DFT results

r²SCAN gives an O atom (bonded to 2 In, 1 Ga and 1 Zn; 3.12 Å from the defect) at interstitial H (charge -1; as H on metal; nearest metals In at 1.7 Å, Ga at 2.4 Å, In at 2.6 Å, In at 3.1 Å and In at 3.2 Å) in amorphous InGaZnO4 (remark: not checked against measurements; a learned potential made the glass; usually not the lowest form at this charge; without the cell's charged background, about 0.2 eV higher per unit of positive charge; with the core hole its sign may differ) an initial-state ΔBE(O 1s) vs. the O mean in the defect-free film of 0.41 eV and an initial-state contribution to the O 1s binding energy shift, referenced to the same atom with no defect present of -0.14 eV.

r²SCAN predicts that an O atom (neighbours Zn at 1.95 Å (which has 5 O), In at 2.02 Å (5 O), In at 2.34 Å (6 O); 1.89 Å from the defect) at an O vacancy (charge +2; the missing O was bonded to 3 In and 1 Ga; nearest metals In at 2.1 Å, In at 2.5 Å, In at 2.5 Å, Ga at 2.8 Å and Ga at 3.7 Å) in a-In–Ga–Zn–O with cation ratio In:Ga:Zn = 3:2:1 (remark: not checked against measurements; a learned potential made the glass; without the cell's charged background, about 0.2 eV higher per unit of positive charge; with the core hole its sign may differ) has an initial-state ΔBE(O 1s) vs. the O mean in the defect-free film of -0.38 eV and an initial-state contribution to the O 1s binding energy shift, referenced to the same atom with no defect present of -0.43 eV.